| compound | system | functional | remark | log10 of the first-order rate constant for reaction of the adsorbed species, in s⁻¹, at 250 °C |
|---|---|---|---|---|
| SiO2(101) (α-cristobalite, 4.9 Si-H/nm²) | reaction SiMe3(NMe2) → SiMe3* + NMe2* (opening one of the surface's Si-O bonds; SiMe3(NMe2) = (dimethylamino)trimethylsilane), 1.63 nm² cell, gas at 10 Pa | transition-state theory on optB88-vdW//r²SCAN+rVV10 | r2SCAN+rVV10 missed its lab check on sticking probabilities; with estimated vibrations | -8.1 |